Task: estimate the DFT-PBEsol result for RbAg2AuS2 (C2/c).
Answer: hole mass (harmonic mean over directions) 0.479 m_e

Q: What does r2SCAN+D3(BJ) give for C28H16N2 (C2/c) (+2.4% shear strain between [010] and [001]) (remark: doubtful)?
A: The hole mass (harmonic mean over directions) is 4.926 m_e.

Task: estimate the DFT-PBEsol result for AlBN2 (P-4m2) (+3% biaxial strain in the (110) plane).
Answer: hole mass (harmonic mean over directions) 0.777 m_e, energy relative to the unstrained cell 20.08 meV/atom and mean in-plane stress, positive in tension 13.08 GPa

Q: What does DFT-PBEsol give for Pb2ZnS2Se (Cmc21)?
A: The hole mass (harmonic mean over directions) is 0.922 m_e.

Task: estimate the optPBE-vdW result for C6H9GaF3NO (P21/c).
Answer: hole mass (harmonic mean over directions) 4.226 m_e

Q: What does DFT-PBEsol give for layered hexagonal MgMoN2 (+3% biaxial strain in the (0001) plane) (remark: doubtful: the gap is so narrow that the bands may be inverted)?
A: The hole mass (harmonic mean over directions) is 0.377 m_e.

Q: What does DFT-PBEsol give for Zn3Al2S5Se (R3)?
A: The hole mass (harmonic mean over directions) is 1.092 m_e and the median energy of the optical transitions is 6.052 eV.

Q: What does vdW-DF2 give for ordered Al0.8In0.2P0.4Sb0.6 (Imm2) (+0.75% uniaxial strain along [001]) (remark: doubtful: the gap is so narrow that the bands may be inverted)?
A: The hole mass (harmonic mean over directions) is 0.114 m_e.